Computed values

At the r2SCAN+rVV10 level, the reaction O-H* + MoCl5 → O-MoCl4* + HCl at a full inhibitor layer of 1,2,4-triazole (bound by triazole + OH* → C2H2N3* + H2O; 3.4 per nm²) on amorphous SiO2 with 4.1 OH/nm² (1.45 nm² supercell) (remark: one patch of a glass that a learned potential made; the slab has a lower form) shows a Bader charge on the reacting O atom in the transition state of -1.45 e, a Bader charge on the reacting H atom in the transition state of 0.53 e, a Bader charge on the reacting Mo atom in the transition state of 2.14 e and a Bader charge on the reacting Cl atom in the transition state of -0.54 e.